First-principles data

tin fluoride (SnF3) (space group Fm-3m), (0 0 1) slab, 4.3 Å thin film
functional: LDA
theoretical band gap: 3.51 eV